Compound	Functional	Calculated smallest direct gap [eV]
1T-SnSSe	GW (G₀W₀@PBE)	1.903